compound	symmetry	method	remark	result	observed
monoclinic Sr<sub>4</sub>Ca<sub>2</sub>CuNi<sub>4</sub>O<sub>15</sub>	C2	r²SCAN	the magnetic order is undecided	maximum local moment m<sub>max</sub> 0.47 Bohr magnetons; volume magnetization μ<sub>0M</sub> 0.04 T; ferromagnetic stabilization energy relative to the lowest competing magnetic order 1 meV per magnetic atom	-
trigonal Y<sub>3</sub>C<sub>2</sub>	P-3m1	r2SCAN+rVV10	the magnetic order is undecided	maximum local moment m<sub>max</sub> 0.07 Bohr magnetons; volume magnetization μ<sub>0M</sub> 0.00 T; magnitude of the spin polarisation of the Fermi-level density of states 0.00 %	-
NaTi6Ta4V3NS25	P3	r²SCAN	the magnetic order is undecided	maximum local moment m<sub>max</sub> 1.85 Bohr magnetons; volume magnetization μ<sub>0M</sub> 0.04 T; ferromagnetic stabilization energy relative to the lowest competing magnetic order -4 meV per magnetic atom	-
Ti11Mo10Al59	P2/m	r²SCAN	the magnetic order is undecided	maximum local moment m<sub>max</sub> 0.49 Bohr magnetons; volume magnetization μ<sub>0M</sub> 0.01 T; magnitude of the spin polarisation of the Fermi-level density of states 5 %; ferromagnetic stabilization energy relative to the lowest competing magnetic order -1 meV per magnetic atom	-
orthorhombic UZr<sub>3</sub>C<sub>4</sub>	Cmmm	r²SCAN	the magnetic order is undecided	maximum local moment m<sub>max</sub> 0.38 Bohr magnetons; volume magnetization μ<sub>0M</sub> 0.00 T; magnitude of the spin polarisation of the Fermi-level density of states 0.00 %; ferromagnetic stabilization energy relative to the lowest competing magnetic order -2 meV per magnetic atom	-
FeOF	Pmc21	r2SCAN+U	-	maximum local moment m<sub>max</sub> 3.91 Bohr magnetons; volume magnetization μ<sub>0M</sub> 0.00 T; ferromagnetic stabilization energy relative to the lowest competing magnetic order -187 meV per magnetic atom	FeOF (P42/mnm): ordered moment 4.8 μB (for Fe, 4.2 K)
trigonal ordered K<sub>1.5</sub>Li<sub>2.5</sub>Bi	P-3m1	r2SCAN+rVV10	the magnetic order is undecided	maximum local moment m<sub>max</sub> 0.03 Bohr magnetons; volume magnetization μ<sub>0M</sub> 0.02 T; magnitude of the spin polarisation of the Fermi-level density of states 21 %	-
rhombohedral CsNi<sub>3</sub>FeO<sub>8</sub>	R-3m	r2SCAN+U	-	maximum local moment m<sub>max</sub> 3.96 Bohr magnetons; volume magnetization μ<sub>0M</sub> 0.00 T; ferromagnetic stabilization energy relative to the lowest competing magnetic order -10 meV per magnetic atom	-